{"compound": "MgO5Si2", "space_group": "Cmcm, orthorhombic", "method": "hybrid DFT (HSE06)", "calculated band gap [eV]": 6.27}
{"compound": "Ti2Pd", "space_group": "Fmmm", "method": "DFT-LDA", "calculated band gap [eV]": 0.00}